Simulation summary

Formula & System & Method & Remark & Result \\
\hline
amorphous Si$_{3}$N$_{4}$ surface with 4.3 NH$_{2}$ nm⁻² and 4.3 NH nm⁻² & reaction BuSH → SBu* + H* (by S-H scission, opening one of the surface's Si-N bonds; BuSH = butanethiol), lateral cell area: 1.16 nm² & r²SCAN+rVV10 & its edge-sharing tetrahedra may be unusually reactive; one patch of a glass that a learned potential made; the slab has a lower form & d_H-N (new bond, product state) 1.01 angstrom; d_S-Si (new bond, product state) 2.20 angstrom \\
clean TiN (100) facet & reaction SiMe3(NMe2) → C5H14NSi* + H* (by C-H scission, with the H going to the surface's N; SiMe3(NMe2) = (dimethylamino)trimethylsilane), lateral cell area: 1.16 nm² & r²SCAN+rVV10 & - & d_H-N (new bond, product state) 1.04 angstrom \\